Calculated properties

| Compound | Symmetry | System | Method | Mean nearest-neighbour (NN) distance of arsenic for a coordination number of 4 [angstrom] | Mean nearest-neighbour (NN) distance of phosphorus for a coordination number of 4 [angstrom] |
|---|---|---|---|---|---|
| InAl2NAsP | Pm | 1 + 1 superlattice | r2SCAN meta-GGA | 2.427 | 2.372 |